the (101) tetragonal Mg₅IrPd₄ surface in #123 (9.3 Å film) was studied in r2SCAN meta-GGA, where its specific surface energy equals 1.73 J m-2. Within HSE06+D3(BJ), a neutral vacancy on the Te sublattice (V_Te) (site 1 of 2) in triclinic ScSb₃Se₄Te₂ in #1 (30-atom cell) is found to have a computed largest energy gap near the Fermi level of 0.640 eV and a computed energy gap between occupied and unoccupied states of 0.640 eV. Within DFT-LDA, the (0001) D024 ZrPt₃ surface (20.8 Å film) (remark: doubtful) is found to have a WF of 5.05 eV. Within BEEF-vdW, Si substituting for As in Ca2ZnNAs in P4/mmm (1 in 6) is found to have an electronic DOS in a window of about ±0.4 eV centered on the Fermi energy of 0.128 states/eV per atom. inverse perovskite Ba₃PbO in #221 was studied in DFT (PBEsol), where its B0 equals 40 GPa. rhombohedral MgLuAlO₄ in #160 was studied in HSE06 hybrid DFT, where its a-axis length equals 3.359 Å, its c lattice constant equals 24.71 Å, its ρ_calc equals 5.990 g cm⁻³, its avg. NN distance rNN equals 1.939 Å and its minimum nearest-neighbour distance equals 1.811 Å. the (001) orthorhombic V₂WSi₆ surface in #21 (19.1 Å film) was studied in HISS, where its electronic DOS in a window of about ±0.2 eV centered on the Fermi energy equals 0.340 states/eV per atom. Within HISS, the (100) surface of CaRuSn in P4/nmm (11.3 Å film) is found to have an electronic DOS in a window of about ±0.2 eV centered on the Fermi energy of 0.308 states/eV per atom. Within rVV10, a 2D sheet of monoclinic MgSn₄ZnO₆ in #8 (1 layer) (remark: doubtful) is found to have an ionisation energy of 5.14 eV. Neutral antisite Cd on the Zn sublattice (Cd_Zn) (next to 1 S and 3 Se) in trigonal CdZn₃S₃Se in #156 (32-atom cell, from the pure elements) was studied in PET-MAD-S 1.6+D3(BJ) (machine-learned potential), where its energy of formation equals 0.57 eV. Neutral interstitial N (Nᵢ) in epsilon-nickel nitride (24-atom cell) was studied in r2SCAN meta-GGA, where its electronic DOS in a window of about ±0.4 eV centered on the Fermi energy equals 0.549 states/eV per atom. Neutral interstitial Cu (Cuᵢ) in monoclinic Pb₇S₅SeTe in #8 (42-atom cell, from the pure elements) was studied in r2SCAN meta-GGA, where its energy of formation equals 1.27 eV. A substitutional Sn impurity at the P site (Sn_P) in hexagonal RbAlPH in #186 (1 in 18) was studied in r2SCAN meta-GGA, where its ΔE_sub equals 2.65 eV. Within DFT (PBEsol), monoclinic Ba₂CuAsO in #11 is found to have an elastic Debye temperature θD of 250.5 K. A 2D sheet of triclinic MnTa₂F₁₂ in #2 (1 layer) was studied in SOGGA, where its electron affinity χ equals 4.14 eV. Sn substituting for Pb in NiPbF6 in R-3 (1 in 4) was studied in r2SCAN meta-GGA, where its net spin magnetic moment per cell equals 8 μ_B and its largest local magnetic moment (spin contribution) equals 1.753 μ_B. A (110) film of Pd2Au8Ag (about 8 Å thick (on the ordered crystal's own axes), with Ni for the outermost Au) was studied in vdW-DF-cx, where its computed E_gap equals 0.00 eV. Within HISS, triclinic Ti₄Ir₃ in #2 is found to have an electronic DOS in a window of about ±0.4 eV centered on the Fermi energy of 0.393 states/eV per atom. hexagonal TiIr₃ in #194 was studied in HISS, where its computed E_gap equals 0.00 eV. A neutral Mg-on-Pt antisite in MgPt2Ga in P4/mmm (32-atom cell) was studied in HLE17, where its electronic DOS in a window of about ±0.4 eV centered on the Fermi energy equals 0.331 states/eV per atom. rhombohedral NiAgCu₂ in #166 was studied in HSE06 hybrid DFT, where its electronic DOS in a window of about ±0.2 eV centered on the Fermi energy equals 0.355 states/eV per atom and its Fermi-surface average of vF equals 8.188 10⁵ m/s. A substitutional Zr impurity at the Sc site (Zr_Sc) in cubic ScIrCoGa in #216 (1 in 8) was studied in DFT (PBEsol), where its electronic DOS in a window of about ±0.4 eV centered on the Fermi energy equals 0.449 states/eV per atom and its largest local magnetic moment (spin contribution) equals 0.078 μ_B. Within DFT (PBEsol), Al substituting for Co (site 2 of 4) in Co3Cu in P-6m2 (4.17% Al) is found to have an a-axis length of 2.465 Å, a c lattice constant of 16.26 Å, an avg. dopant–NN distance (12 neighbors) of 2.471 Å and a relative change in mean atomic volume of 0.727 %. the (112̄0) trigonal Fe₃Co₅ surface in #156 (4.9 Å film) was studied in r2SCAN meta-GGA, where its WF equals 4.28 eV. Within r2SCAN meta-GGA, a neutral Fe vacancy in CoFe in P-6m2 (36-atom cell) is found to have a mean radial shift ⟨Δr⟩ of the defect's first neighbours (negative if inward) of -0.050 Å and a greatest distance moved by any host atom of 0.053 Å. Measurements on CaSiN2 (orthorhombic, Pbca) find an optical gap of 4.16 eV (powder, diffuse reflection spectrum). Within HSE06 hybrid DFT, tetragonal calcium silicon nitride (CaSiN₂) in #122 is found to have a computed largest energy gap near the Fermi level of 5.407 eV and a computed energy gap between occupied and unoccupied states of 5.407 eV. orthorhombic Ti₂Co₃NiSi₄ in #21 was studied in HSE06 hybrid DFT, where its electronic DOS in a window of about ±0.4 eV centered on the Fermi energy equals 0.386 states/eV per atom. triclinic K₂AuI₂Br₃ in #1 was studied in HSE06 hybrid DFT (remark: doubtful), where its electron band mass equals 0.26 m_e. Within r²SCAN+SOC, a substitutional Br impurity at the Te site (Br_Te) (next to 3 Ca, 1 La and 2 Y) in rhombohedral Ca₄LaY₃Te₈ in #166 (1 in 16) (remark: doubtful: it includes the strain energy of another functional's geometry) is found to have a ΔE_sub of 0.70 eV. Within SevenNet-l3i5 (machine-learned potential), a substitutional Mg impurity at the Li site (Mg_Li) in rhombohedral LiBa₂RuO₆ in #166 (1 in 4) is found to have a ΔE_sub of -2.69 eV. Cu2CdGeTe4 in C2 was studied in HSE06 hybrid DFT, where its computed E_gap equals 0.40 eV. Within BEEF-vdW, a substitutional Sb impurity at the Sn site (Sb_Sn) in rhombohedral SnZrCl₆ in #148 (1 in 4) (remark: doubtful) is found to have a ΔE_sub of 2.18 eV.